| Formula | Case | Theory | Remark | Orders of magnitude by which uptake on Mo(110) is faster than on HfO2 at 150 °C | Orders of magnitude by which uptake on Mo(110) is faster than on HfO2 at 250 °C |
|---|---|---|---|---|---|
| bare Mo(110) versus amorphous HfO2 with 6.7 OH per nm² | initial uptake of tetrakis(dimethylamido)hafnium after the inhibitor (dimethylamino)trimethylsilane (100 Pa; a layer with a one-molecule gap in each cell wherever it stays), precursor at 10 Pa | transition-state theory on optB88-vdW//r²SCAN+rVV10 (no better than guessing on published processes) | r2SCAN+rVV10 missed its lab check on sticking probabilities; first steps on ideal surfaces, not a film's selectivity; one patch of a glass that a learned potential made; this approach missed its lab check on selectivity; uptake on HfO2 is rough; uptake on Mo(110) may be too high | 0.0 | 0.1 |